Calculations on an extra Co atom in amorphous Y2Si2O7 (charge +1, mean over cells' lowest sites) with r²SCAN (remark: this method missed its lab check; a learned potential made the glass) yield a distance from Co to its nearest atom of 1.97 Å. Calculations on an extra Co atom in organosilicate glass (SiCOH) with CH2 as a quarter of its bridges (charge +1, mean over cells' lowest sites) with r²SCAN (remark: this method missed its lab check; the glass is a bond-switching model) yield a distance from Co to its nearest atom of 1.88 Å. Calculations on Co interstitial in a-As₂Se₃ (defect charge -1, energetically preferred site of each cell, arithmetic mean over cells) with r²SCAN (remark: this method missed its lab check; a learned potential made the glass; the guest binds to a flaw of the glass in some cells) yield a distance from Co to its nearest atom of 2.32 Å.